Simulation summary

rhombohedral SiGe in R-3m, no. 166
functional: PW91
energy of formation: 0.0 eV/atom

PbSnSSe in R3m, (11-20) surface, 8.5 Å film
functional: DFT (LDA)
remark: doubtful: it includes the strain energy of another functional's geometry
surface energy: 0.4 J/m2